Formula; System; Functional; Remark; Result
bare TiN(100); "reaction [CH3O3S]* + Ru(tmm)(CO)3 → [CH3O3S]Ru(tmm)(CO)2* + CO (Ru(tmm)(CO)3 = tricarbonyl(trimethylenemethane)ruthenium) at a full inhibitor layer of methanesulfonic acid (bound by MeSO3H → CH3SO3* + ½ H2; 5.6 per nm²), 1.78 nm² cell, gas at 10 Pa"; transition-state theory on optB88-vdW//r2SCAN+rVV10; "not checked against measurements; with estimated vibrations"; "log10(k_−1/s⁻¹) for the reverse step at 250 °C 8.1; EA (Arrhenius) for volatile product desorption at 250 °C 0.23 eV; log10 of the rate coefficient for desorption of the gaseous product in s⁻¹ at 250 °C 11.8; log10 of the reaction probability per surface collision at 250 °C -18.6"
bare Cu(111); "reaction C3H4F3S* → C3H4F3* + S* at a full inhibitor layer of CF3C2H4SH (bound by CF3C2H4SH → C3H4SF3* + ½ H2; 6.1 per nm²), 1.48 nm² cell"; transition-state theory on optB88-vdW//r2SCAN+rVV10; "r2SCAN+rVV10 missed its lab check on layers' densities and losses; a structure isn't fully relaxed; the products may lie far above their lowest places; with estimated vibrations"; log10(k_−1/s⁻¹) for the reverse step at 250 °C 11.0
clean W(110) surface; "reaction MoCl5 → MoCl4* + Cl* at a full inhibitor layer of (3-aminopropyl)triethoxysilane (bound by APTES → SiC7H18NO2* + C2H5O*; 1.3 per nm²), 1.48 nm² slab cell, gas phase at 10 Pa"; transition-state theory on r2SCAN+rVV10; "not checked against measurements; from a constrained structure, not a true saddle; other bonds change too; the reference layer relaxed to a lower form; with estimated vibrations"; log10(k_−1/s⁻¹) for the reverse step at 400 °C 10.3
hydroxylated ZrO2(-111) in the monoclinic phase, with 4.5 bridging OH/nm²; "reaction O-H* + Zr(NMe2)4 → O-Zr(NMe2)3* + HNMe2 (Zr(NMe2)4 = tetrakis(dimethylamido)zirconium) at a full inhibitor layer of butanethiol (bound by BuSH + OH* → C4H9S* + H2O; 3.0 per nm²), 1.33 nm² slab cell, gas phase at 10 Pa"; transition-state theory on ωB97M-V//r2SCAN+rVV10; "not checked against measurements; an unconfirmed saddle; other bonds change too; the true top may be higher; with estimated vibrations"; "log10(k_−1/s⁻¹) for the reverse step at 250 °C 10.8; log10 of the reaction probability per surface collision at 250 °C -1.2"